Simulation summary

| formula | symmetry | method | magnetic moment [Bohr magnetons per atom] |
|---|---|---|---|
| LaCe₃Y₂N₆ | C2/m, monoclinic | r²SCAN | 0.00 |